compound, symmetry, case, method, remark, result
CoRuAu, P3m1, (0001) surface, DFT (r2SCAN), "on the second side of (0001), next to Au", barrier to splitting gaseous H2O in r2SCAN 1.92 eV; barrier to splitting adsorbed H2O in r2SCAN 2.16 eV; transition-state energy for splitting H2O in r2SCAN 1.92 eV; energy of H2O's fragments side by side in r2SCAN 1.73 eV
Y3Ni8Ge8(001) surface, I4/mmm, -, DFT (r2SCAN), "on (001), O next to Ge, H to Ni", barrier to splitting gaseous H2O in r2SCAN 0.86 eV; barrier to splitting adsorbed H2O in r2SCAN 1.01 eV; transition-state energy for splitting H2O in r2SCAN 0.86 eV; energy of H2O's fragments side by side in r2SCAN 0.05 eV
CoNiPt2, P4/mmm, (102) surface, DFT (r2SCAN), "on (102), O next to Ni, H to Pt", barrier to splitting gaseous H2O in r2SCAN 0.22 eV; barrier to splitting adsorbed H2O in r2SCAN 0.85 eV; transition-state energy for splitting H2O in r2SCAN 0.22 eV
TaNbAu(001) surface, P4/nmm, -, DFT (r2SCAN), "on (001), O next to Nb, H to Au", barrier to splitting gaseous H2O in r2SCAN 0.76 eV; barrier to splitting adsorbed H2O in r2SCAN 1.04 eV; transition-state energy for splitting H2O in r2SCAN 0.76 eV
Zr8N9(0001) surface, P-3m1, -, DFT (r2SCAN), "on (0001), O next to Zr, H to N and Zr", barrier to splitting gaseous H2O in r2SCAN 0.06 eV; barrier to splitting adsorbed H2O in r2SCAN 0.50 eV; transition-state energy for splitting H2O in r2SCAN 0.06 eV
MAX-phase niobium gallium carbide(10-10) surface, -, -, DFT (r2SCAN), "on (10−10), with the saddle 0.31 eV below the gas", barrier to splitting gaseous H2O in r2SCAN 0.00 eV
Ta3ZnN(130) surface, Cmcm, -, DFT (r2SCAN), "on (130), with the saddle 0.48 eV below the gas", barrier to splitting gaseous H2O in r2SCAN 0.00 eV
Zr14N15(0001) surface, P-3m1, -, DFT (r2SCAN), "on (0001), O next to Zr, H to N and Zr", barrier to splitting gaseous H2O in r2SCAN 0.06 eV; barrier to splitting adsorbed H2O in r2SCAN 0.46 eV; transition-state energy for splitting H2O in r2SCAN 0.06 eV